Computed values

| Formula | System | Theory | Remark | Result |
|---|---|---|---|---|
| bare Au(111) surface | Cl atom (in Cl4Mo; bonded to Mo, and to Au of the surface; one of 2 alike) of the adsorbed product of the step MoCl5 → MoCl4* + Cl*, θ = 0.86 nm⁻² | PBEsol ΔSCF on r2SCAN+rVV10 geometries | its lab check passed, but had no case like this; the real surface's full reconstruction is left out; the product may have lower forms | EB(Cl 2p3/2) (EF = 0, calibrated to one experimental line) 197.72 eV |
| bare monoclinic HfO2(001) | Cl atom (bonded to 2 Hf of the surface) of reacted TaCl5 (split into Cl4Ta (on Hf and O) and Cl (on Hf)), coverage 0.95 per nm² | PBEsol ΔSCF on r2SCAN+rVV10 geometries | its lab check passed, but had no case like this; the surface is metastable, as it has a lower form; other products may be lower | Cl 2p3/2 binding energy (referenced to the vacuum level of the adsorbate-free surface, calibrated to one measured line) 204.35 eV |
| hydroxyl-covered anatase TiO2(001) with a terminal OH density of 4.7 × 10¹⁴ cm⁻² | Cl atom (bonded to Si, and to Ti of the surface; one of 2 alike) of intact adsorbed SiCl4, θ = 0.78 nm⁻² | PBEsol ΔSCF on r2SCAN+rVV10 geometries | its lab check passed, but had no case like this; the real surface's full reconstruction is left out | Cl 2p3/2 binding energy (referenced to the vacuum level of the adsorbate-free surface, calibrated to one measured line) 204.66 eV |
| clean AlN(10-10) | Cl atom (bonded to Al of the surface) of reacted SiHCl3 (split into Cl2HSi (on Al and N) and Cl (on Al)), θ = 1.08 nm⁻² | r2SCAN ΔSCF on r2SCAN+rVV10 geometries | its lab check passed, but had no case like this; other products may be lower | Cl 2p3/2 binding energy (referenced to the vacuum level of the adsorbate-free surface, calibrated to one measured line) 203.85 eV |